## AuInSn (space group No. 2), Mössbauer signal from 197Au nuclei
r²SCAN results
Au quadrupole splitting: -0.69 mm/s
principal component of the electric field gradient at the gold site: -6.18 ×10²¹ V/m²
Au-site field-gradient asymmetry parameter: 0.56

## Ni$_6$PtCu$_5$ (space group No. 71)
r²SCAN results
principal component of the electric field gradient at the platinum site: -4.28 ×10²¹ V/m²
Pt-site field-gradient asymmetry parameter: 0.90

## WPt (space group Pmma)
r²SCAN results
principal component of the electric field gradient at the platinum site: 11.1 ×10²¹ V/m²
Pt-site field-gradient asymmetry parameter: 0.06

## TaSb$_2$(20$\bar{1}$) on top of SiO$_2$(100) (I$\bar{4}$2d)
r2SCAN+rVV10 results
remark: this method failed a lab check: work of separation
work of interfacial separation: 0.40 J/m2

## BiInS$_2$ (space group No. 11)
r2SCAN+rVV10 results
principal component of the electric field gradient at the bismuth site: 90.3 ×10²¹ V/m²
Bi-site field-gradient asymmetry parameter: 0.14
Bi quadrupolar coupling constant C$_Q$ (absolute value): 922 MHz
highest zero-field quadrupole resonance frequency of the Bi nuclei: 153 MHz
principal component of the electric field gradient at the indium site: -7.01 ×10²¹ V/m²
In-site field-gradient asymmetry parameter: 0.64

## Ba$_5$In$_4$Te$_4$S$_7$ (space group No. 44), conduction electrons
HSE06 + SOC results
Seebeck coefficient (1e+18 cm⁻³ doping, 900 K): -497 μV/K
Seebeck coefficient (1e+19 cm⁻³ doping, 900 K): -305 μV/K
Seebeck coefficient (1e+20 cm⁻³ doping, 900 K): -155 μV/K

## filled skutterudite LaOs$_4$P$_{12}$, Mössbauer signal from 189Os nuclei
r²SCAN results
isomer shift δ at the Os site referred to the iridium-189 source: 0.01 mm/s
quadrupole coupling eQV_zz at the Os site: 12.52 mm/s
principal component of the electric field gradient at the osmium site: 17.6 ×10²¹ V/m²
Os-site field-gradient asymmetry parameter: 0.00

## YFe$_4$Al$_8$ (space group No. 139)
r2SCAN + SOC results
m$_L$(Y) with spins along the c direction: -0.012 μ_B
m$_L$(Fe) with spins along the c direction: 0.055 μ_B
yttrium orbital moment m$_{orb}$ for S ∥ a: -0.008 μ_B
iron orbital moment m$_{orb}$ for S ∥ a: 0.049 μ_B

## γ-gallium selenide (space group No. 160), V$_{\mathrm{Se}}$, 3a (0, 0, 0.48)
r2SCAN+rVV10 with HSE06 band edges results
remark: further charges may be stable
emission linewidth at 300 K for hole capture by the -1 charge state: 0.34 eV

## Ba$_3$AuGa (space group No. 69)
r²SCAN results
principal component of the electric field gradient at the gold site: -15.1 ×10²¹ V/m²
Au-site field-gradient asymmetry parameter: 0.84
Au quadrupolar coupling constant C$_Q$ (absolute value): 200 MHz
highest zero-field quadrupole resonance frequency of the Au nuclei: 111 MHz

## ScNiSi$_3$ (space group No. 65), holes in the valence band
r2SCAN + SOC results
remark: The undoped crystal's own electrons and holes change the coefficient by 10 μV/K or more up to 10²¹ per cm³ at 300 K, up to 10²¹ at 600 K and up to 10²¹ at 900 K, and the second set's often at heavier doping and lower temperature too. Those values hang on the overlap, and on giving electrons and holes the same relaxation time
peak thermoelectric power factor per relaxation time at 600 K: 0.90 ×10¹⁰ W/(m K² s)
peak thermoelectric power factor per relaxation time at 900 K: 2.7 ×10¹⁰ W/(m K² s)

## pyrite-type RuS2 (space group Pa-3), on the r2SCAN structure
evGW0 results
calculated bandgap energy: 1.19 eV
experiment: band gap = 1.4 eV

## SrZn2(AsO4)2 (space group P21/c), As vacancy, site 4e at 0.45 0.7 0.06
r2SCAN with HSE06 band edges results
number of unpaired spins in charge state +3: 2

## Y$_8$IrGa$_2$ (space group No. 12)
r²SCAN results
principal component of the electric field gradient at the iridium site: -3.72 ×10²¹ V/m²
Ir-site field-gradient asymmetry parameter: 0.20
Ir quadrupolar coupling constant C$_Q$ (absolute value): 73.4 MHz
highest zero-field quadrupole resonance frequency of the Ir nuclei: 36.9 MHz

## Mo2Fe (space group I4/mcm)
r2SCAN + SOC results
magnetocrystalline anisotropy constant: -0.037 MJ/m³
magnetic anisotropy ΔE: -0.0097 meV per magnetic atom

## CuPS$_3$ (space group No. 136)
r2SCAN + SOC results
remark: The undoped crystal's own electrons and holes change the coefficient by 10 μV/K or more up to 10¹⁸ per cm³ at 900 K, and the second set's often at heavier doping and lower temperature too. Those values hang on the gap, and on giving electrons and holes the same relaxation time. r2SCAN usually makes a gap too narrow
undoped Seebeck coefficient at 600 K in the density-of-states scattering model: 171 μV/K